First-principles data

Formula & Symmetry & System & Method & Remark & Net spin on all the Ge atoms [electrons] & Net spin on all the Ni atoms [electrons] & Net spin on all the Si atoms [electrons] \\
\hline
zinc-blende SiGe & F-43m & Ni on the Si site (NiSi), ordered alloy, spin-1 center in the -2 charge state, nearly C_3v symmetric & PBEsol on HSE06 geometries & not a gapped ground state in this method & 0.80 & 0.87 & 0.32 \\